{"formula": "uranium tetraboride", "sg": "#127", "xc": "GGA-PBE", "spin moment of U [μB]": 0.94}